Computed values

With AK13, we obtain for BaCaBiF in P4/nmm an average electron effective mass of 0.98 mₑ.

Calculations on CdSnPAs in R3m with DFT-PBEsol yield an incompressibility of 56 GPa.

Calculations on NaLiSrSiO₄ in I4̄ with MS2 yield an average electron effective mass of 0.45 mₑ.

Calculations on Mg₃GeC₂N₆ in C2/m with DFT-r2SCAN yield an atomic volume of 11.7 Å³ per atom.

Calculations on B₃AlP₃As in Amm2 with GFN1-xTB (tight binding) (remark: without LO-TO splitting) yield an ω_max(Γ) of 701 cm⁻¹.

With r²SCAN+rVV10, we obtain for HfWS₂Te₂ in P3m1 a density of 7.814 g/cm3, a mean distance to the closest neighbouring atom of 2.584 Å, a cell parameter a of 3.582 Å, a cell length c of 13.04 Å and an average W-site bond length (6 nearest neighbors) of 2.603 Å.

Calculations on MgCd₂Zn₂O₅ in Imm2 with DFT-PBEsol yield a hole eff. mass (directional harmonic avg.) of 0.329 mₑ, a GH of 28.24 GPa, a Hill Young's modulus EH of 78.67 GPa, a Poisson's ratio (Voigt–Reuss–Hill average) of 0.393 and an aggregate compressional wave velocity VP of 5.295 km/s.

Calculations on TaMnIr2 in I-4m2 with DFT-r2SCAN (remark: not the ground state) yield an atomic volume of 14.9 Å³ per atom.

Calculations on PdCuSb2 in P-3m1 with r²SCAN+SOC (remark: doubtful) yield a ⟨vF⟩ of 7.106 10⁵ m/s.

With DFT-r2SCAN, we obtain for NaLi₂PBr₆ in R3̄ (remark: without LO-TO splitting) an ω_max(Γ) of 336 cm⁻¹.

With PET-MAD-S 1.6 (machine-learned potential), we obtain for B₆P₂AsSb₃ in P3m1 (-2.4% biaxial strain in the (10-10) plane, other dimensions held) (remark: without LO-TO splitting) an ω_max(Γ) of 824 cm⁻¹.

Calculations on LiScAlBiO6 in R3 with r²SCAN+D3(BJ) yield a ΔHf of -2.42 eV per atom.